Simulation summary

We ran r2SCAN on Ti4Zn2N [Fd-3m] and found that its modulus of rigidity is 72 GPa and its E-modulus is 186 GPa.

We ran r2SCAN on TiV2Se4 [C2/m] and found that its modulus of rigidity is 44 GPa and its E-modulus is 111 GPa.

When Ba2NdBiO6 [C2/m] is calculated with r2SCAN, the modulus of rigidity is 50 GPa and the E-modulus is 132 GPa.

We ran r2SCAN on BaMo3O10 [P21/c] and found that its modulus of rigidity is 31 GPa and its E-modulus is 77 GPa.

We ran r²SCAN+rVV10 on MgTeO4 [P21/c] and found that its modulus of rigidity is 98 GPa and its E-modulus is 242 GPa.

When La2O2Te [I4/mmm] is calculated with r²SCAN+D4, the modulus of rigidity is 37 GPa and the E-modulus is 96 GPa.

When Li5GeAs3 [C2/c] is calculated with r2SCAN, the modulus of rigidity is 26 GPa and the E-modulus is 63 GPa.

We ran r²SCAN+rVV10 on Hg3BeTe4 [I-42m] and found that its modulus of rigidity is 18 GPa and its E-modulus is 47 GPa.

We ran r2SCAN on TiTaTc2 [Fm-3m] and found that its modulus of rigidity is 106 GPa and its E-modulus is 279 GPa.

When Ti3H2 [Immm] is calculated with r2SCAN, the modulus of rigidity is 44 GPa and the E-modulus is 118 GPa.

When BaCu2Zn3 [Cmcm] is calculated with r²SCAN+rVV10, the modulus of rigidity is 27 GPa and the E-modulus is 72 GPa.

We ran r²SCAN+rVV10 on NaSmTe2 [R-3m] and found that its modulus of rigidity is 21 GPa and its E-modulus is 52 GPa.

As measured, CdTiO3 (perovskite, Pnma) has a shear modulus of 98 GPa (isotropic aggregate). When ferroelectric perovskite CdTiO3 [Pna2_1] is calculated with r2SCAN, the modulus of rigidity is 81 GPa and the E-modulus is 209 GPa.

When AgIr7N16 [P1] is calculated with r2SCAN, the modulus of rigidity is 166 GPa and the E-modulus is 423 GPa.

We ran r²SCAN+rVV10 on Sc11Ir4In9 [Cmmm] and found that its modulus of rigidity is 50 GPa and its E-modulus is 128 GPa.

We ran r²SCAN+rVV10 on SrYPd2 [P4/mmm] and found that its modulus of rigidity is 27 GPa and its E-modulus is 72 GPa.

When AgZn3InS5 [P21] is calculated with r2SCAN, the modulus of rigidity is 25 GPa and the E-modulus is 68 GPa.

When Pb2Cu(BO3)2 [P2_1/c] is calculated with r2SCAN, the modulus of rigidity is 27 GPa and the E-modulus is 71 GPa.

We ran LDA on FeIn3 [P4_2/mnm] and found that its modulus of rigidity is 54 GPa and its E-modulus is 136 GPa.

We ran r2SCAN on Li2Ni3Zn4 [P-3m1] and found that its modulus of rigidity is 42 GPa and its E-modulus is 113 GPa.

In experiments on SiC (hexagonal, P63mc), the Young's modulus is 480 GPa (293 K). In experiments on SiC (phase not stated), the shear modulus is 187 GPa (ceramic). When 27R-SiC [R3m] is calculated with r2SCAN, the modulus of rigidity is 202 GPa and the E-modulus is 468 GPa.

We ran r²SCAN+rVV10 on half-Heusler TiPdSn [F-43m] and found that its modulus of rigidity is 54 GPa and its E-modulus is 144 GPa.

We ran r²SCAN+U on RbK2CrO4 [Fmm2] and found that its modulus of rigidity is 14 GPa and its E-modulus is 37 GPa.

We ran r2SCAN on NaGdGa4 [P-6m2] and found that its modulus of rigidity is 53 GPa and its E-modulus is 124 GPa.